Crystal  Symmetry  System  observed  Functional  Remark  Result
tetragonal AuInGeSe₄  I4̄  -  -  HSE06  -  calculated minimum direct energy gap 1.433 eV; harmonic mean of the directional hole effective masses 0.527 m_e
tetragonal Cu₅Zn₄Ga  P4/mmm  -  -  BEEF-vdW  -  electronic density of states near the Fermi level (within about 0.2 eV) 0.232 states/eV per atom
MnNi2Co3  C2/m  -  -  MEAM (force field)  -  Hill shear modulus 80.32 GPa; aggregate Young's modulus Y (VRH) 211.7 GPa; Poisson's ratio (Hill) 0.318; vL (polycrystal) 5.892 km s⁻¹; vt (polycrystal) 3.045 km s⁻¹; Debye temperature from elastic constants 454.2 K
tetragonal GaAl₄As₅  I4̄m2  +1% strain applied along the [110] axis  -  GFN1-xTB (tight binding)  -  E_strain 0.340 meV/atom; uniaxial tensile stress (negative in compression) 0.512 GPa
monoclinic AgGe₂Te₃  C2/c  +2% equibiaxial strain in (010)  -  CHGNet 0.3.0 (machine-learned potential)  -  average volume per atom 26.8 Å3/atom
orthorhombic Ge₅SiC₄  Imm2  6 GPa  -  r2SCAN  -  average volume per atom 13.3 Å3/atom
cubic MgZr₃N₄  Pm3̄m  -  -  r2SCAN  -  average volume per atom 11.7 Å3/atom
rhombohedral Cd₂CrAl₃O₈  R3̄m  -  -  HSE06  -  cell parameter a 5.914 angstrom; c 14.86 angstrom; calculated density 5.376 g/cm^3; ⟨dNN⟩ 1.965 angstrom; shortest Cr–X distance (X in the first shell) 2.012 angstrom; maximum distance from Cr to its first-shell neighbors 2.012 angstrom
orthorhombic tetraindium triselenide  Pnnm  shear strain of +3.6% between the [010] and [001] directions  unstrained In4Se3 (orthorhombic, Pnnm): band gap = 0.64 eV (direct)  r2SCAN  -  calculated bandgap energy 0.49 eV
triclinic Mg₂Si₂SbPAs₂  P1  -  -  r2SCANh  -  calculated minimum direct energy gap 1.614 eV
monoclinic Sc₂BiSbSe₆  Cm  shear strain of +3% between the [001] and [010] directions  -  HSE06+D3  -  calculated minimum direct energy gap 1.467 eV; E_strain 2.307 meV/atom; shear stress component 0.942 GPa
rhombohedral LuZnPO  R3̄m  -  -  PBEsol  doubtful  total (electronic + ionic) dielectric constant 19.0
rhombohedral Sc₄RhCo₂Ag  R3̄m  -  -  PET-OMat-S (machine-learned potential)  without LO-TO splitting  highest Γ-point phonon frequency 258 cm⁻¹
SnGeO4  P21/c  -  -  MACE-MPA-0 (machine-learned potential)  -  enthalpy of formation -1.77 eV atom⁻¹
trigonal Ce₂AgAuSn₂  P3m1  lattice parameters set to Ce₂AgAuGe₂ values  -  PBEsol  -  total magnetic moment per atom 0.30 μB per atom
cubic YAl₁₂  Fm3̄m  -  -  PBEsol  without LO-TO splitting  highest Γ-point phonon frequency 466 cm⁻¹
monoclinic CoCu₆  C2/m  -  -  EAM (force field)  -  average volume per atom 11.7 Å3/atom
trigonal Zr₂HfSn₂Se₁₀  P3m1  -  -  rev-vdW-DF2  -  enthalpy of formation -0.95 eV atom⁻¹
rhombohedral MgSc₂GeO₆  R3  -  -  MACE-MPA-0 (machine-learned potential)  -  Hill shear modulus 85.44 GPa; aggregate Young's modulus Y (VRH) 216.4 GPa; elastic modulus C11 295.0 GPa; elastic modulus C12 125.0 GPa; elastic modulus C13 81.79 GPa; elastic modulus C33 238.4 GPa
rhombohedral Mg₂RhAl₃  R3̄m  -  -  HSE03  -  lowest zone-center optical phonon frequency (negative if imaginary) 98.73 cm⁻¹
monoclinic Nb₂TaV₂Al  C2/m  shear strain of +1.5% between the [001] and [010] directions  -  r2SCAN  -  ⟨dNN⟩ 2.655 angstrom; shortest Ta–X distance (X in the first shell) 2.526 angstrom; maximum distance from Ta to its first-shell neighbors 3.079 angstrom
trigonal Hf₃Co₃Cu₄  P3m1  lattice parameters set to Ti₃Co₃Cu₄ values  -  r2SCAN  -  total magnetic moment per atom 0.51 μB per atom
tetragonal CuFeBi  P4/nmm  -0.8% strain applied along the [001] axis  -  PBEsol  -  electronic density of states near the Fermi level (within about 0.2 eV) 0.407 states/eV per atom; spin polarization near the Fermi level -9.15 %; largest atomic spin magnetic moment 2.458 μ_B; μ_orb of the most magnetic element 0.115 μ_B; E_strain 0.329 meV/atom; uniaxial tensile stress (negative in compression) -0.668 GPa
Ni5Cu  P-6m2  +1.5% biaxial strain in the (0001) plane  -  PBEsol  -  total magnetic moment per atom 0.48 μB per atom